1. (0 1 0)-oriented Rh2B surface (Pnma), 3.8 Å thick: vdW-DF-cx density of states within about 0.2 eV of the Fermi level 1.458 states/eV per atom
2. Y3GeTe2 (C2/m): HSE density of states within about 0.4 eV of the Fermi level 0.286 states/eV per atom
3. C54 TiGe2 (Fddd), (001) surface, 8.7 Å film: WC density of states within about 0.2 eV of the Fermi level 0.935 states/eV per atom
4. MgBe7C4 (P-43m): GGA-PBEsol (remark: doubtful) mean electronic relative permittivity 7.237, long-wavelength refractive index (mean over directions) 2.690